We ran r2SCAN+rVV10 on initially bare diamond(100), with symmetric dimers (2×1), after adsorbing 1.0 HCl per nm² (1.01 nm² supercell) (remark: from a provisional projection; r2SCAN+rVV10's magnetism here may be an artefact) and found that its mean Cl-C ICOHP (added Cl bonded to 1 C) is -8.26 eV and its mean Cl-C bond order ICOBI (added Cl bonded to 1 C) is 0.96.